DFT (r2SCAN) gives Zr3AgN (Pm-3m) an atomic volume of 17.8 A^3/atom.
r²SCAN+U predicts that the lutetium copper oxide LuCuO<sub>3</sub> (Pnma) has an atomic volume of 10.9 A^3/atom.